## isolated neutral Mn–Mo atom pair, energy: CM frame, scattering: classical, potential: repulsive part, state: lowest found
scalar-relativistic MP2 results
remark: not checked against measurements; less sure, as one determinant describes the pair poorly; far from CCSD(T), as second order isn't enough
momentum-transfer cross section at 100 eV: 3.49 Å²
momentum-transfer cross section at 300 eV: 2.32 Å²
momentum-transfer cross section at 1000 eV: 1.35 Å²
momentum-transfer cross section at 3000 eV: 0.705 Å²

## La_Hf–V_O complex at the 180° (010) domain wall in orthorhombic Pca2_1 HfO₂, with tetragonal displacements continuing across the wall and no slip of the polar layers, defect associate of charge +1 occupying (0, 0, 0) and (-0.25, -0.25, 0.25) in reduced coordinates of the nonpolar parent, 3-fold coordinated oxygen site, 53 Å² of wall per associate
LDA on r²SCAN+rVV10 geometries results
remark: not checked against measurements; the defect's form is only metastable; uncorrected for its images' field, which can attract the wall
abs(ΔE) between the two domains: 0.440 eV

## Cr single atom + V_S(top) in free-standing 1T-ZrS₂ monolayer
HSE06+rVV10 on r²SCAN+rVV10 geometries results
remark: the same calculation in r2SCAN+rVV10 missed its lab check
maximum binding energy over all sites, relative to the free atom (positive = bound): 2.55 eV
penetration transition-state energy vs. free atom: 0.30 eV
lowest-energy-site energy with respect to an adatom on the pristine monolayer: -0.05 eV
energy difference between the penetration transition state and an adatom on the pristine sheet, positive if the transition state is higher: 2.79 eV

## the gas-phase dissociative ionization e⁻ + MoMeF2 → MoMeF + F⁺ + 2 e⁻
B2GP-PLYP-D3(BJ)//ωB97X-D3(BJ) results
remark: not checked against measurements
thermochemical threshold E_th(0 K): 22.81 eV

## aqueous conversion of [Ta(CH4N2O)(OH)5] (octahedral, singlet, ligand bound by 1 carbonyl O) to [TaO(CH4N2O)(OH)3] (trigonal bipyramidal, singlet, ligand bound by 1 carbonyl O), balanced by liquid water; ligand, in any protonation state: urea
r²SCAN-D4/SMD//B3LYP-D4 with no outer waters results
remark: not checked against measurements
ΔG°(25 °C): 12.4 kJ/mol

## CpH adsorbed on Ni/Si-terminated NiSi(010) (axes b < a < c)
optB88-vdW//rev-vdW-DF2 results
remark: the same calculation in rev-vdW-DF2 missed its lab check
adsorption energy (negative values indicate binding): -2.23 eV
formation energy relative to CH₄(g) and H₂(g): 3.75 eV

## F-transfer step from adsorbed IrF₆ to the Ir(211) surface, IrF₆* → IrF₅* + F*
RPBE//rev-vdW-DF2 results
remark: this method puts whole depositions too far uphill
reaction energy for separately adsorbed reactants and products: -1.09 eV

## V_O filled by two H in amorphous In-Ga-Zn-O, In:Ga:Zn = 2:1:3
DD-PBE0 results
remark: a learned potential made the glass; not checked against measurements
standard deviation of the (+2/0) charge transition level over sites: 0.18 eV
standard deviation of the (+2/0) charge transition level over sites, after any downhill hop in each charge state: 0.20 eV

## 3C-SiC [F-43m], Te on C's site, charge +2, no free-carrier scattering, 1e20 defects/cm³
HSE06 (partly with r²SCAN force constants) + T-matrix and Boltzmann transport results
remark: the same calculation in r2SCAN missed its lab check on dopants that give free carriers; may not be converged in the phonon mesh
κ_lat at 300 K with the defects modeled as pure mass disorder: 193 W/m-K

## Pt (111), bare, reaction [C2H5O]* + Ru(tmm)(CO)3 → [C2H5O]Ru(tmm)(CO)2* + CO (Ru(tmm)(CO)3 = tricarbonyl(trimethylenemethane)ruthenium) at a full inhibitor layer of ethanol (bound by EtOH → C2H5O* + ½ H2; 4.2 per nm²), less one molecule per cell,, A = 1.67 nm² per cell
optB88-vdW//r²SCAN+rVV10 results
remark: not checked against measurements
apparent barrier (transition state vs. separated reactants): 0.97 eV
E_TS − E_IS, with the adsorbed state as initial state (IS): 1.77 eV
reaction energy to the adsorbed products, relative to the separated reactants: 0.60 eV
ΔE_rxn (separated reactants → separated products): 0.80 eV

## N₂O adsorbed on H-terminated Si(111), with one H on each top Si atom, 0.87 intact molecules per nm²
r²SCAN+rVV10 results
remark: at best metastable, as a reacted form is lower in r2SCAN+rVV10
E_def(surface): 0.00 eV
distortion energy of the adsorbate, E_dist,ads: 0.00 eV
interaction energy between the distorted adsorbate and distorted surface: -0.14 eV
dispersion component of the adsorption energy from the nonlocal correlation functional: -0.10 eV
ΔZPE of adsorption: 0.01 eV
highest adsorbate harmonic frequency: 2338 cm⁻¹

## protolytic elimination of CH₃CHCH₂ from Rh(CH₂CHCH₂)₃ + HI to form Rh(CH₂CHCH₂)₂I in the gas phase
PW6B95-D3(BJ)//ωB97X-D3(BJ) results
remark: the same calculation in ωB97M-V missed its lab check on activation energies
enthalpic barrier at 298 K from infinitely separated reactants along the singlet reaction path: 22.7 kJ/mol